First-principles data

crystal & system & theory & remark & Hf 4f7/2 BE (vs. E$_{vac}$ of the adsorbate-free surface, one-point calibration to experiment) [eV] \\
\hline
pristine am-HfO$_{2}$ surface & surface Hf atom (bonded to 5 O, and to O of the adsorbate; 1.9 Å below the adsorbate-free surface's top heavy atom) beside reacted H2O (split into OH (on Hf) and H (on O)), coverage 0.84 per nm² & PBEsol ΔSCF on r²SCAN+rVV10 geometries & its lab check passed, but had no case like this; one small patch, and a learned potential made the glass; its calibration, in a metal, may not carry over; other products may be lower; less sure for a transition metal in a compound & 21.34 \\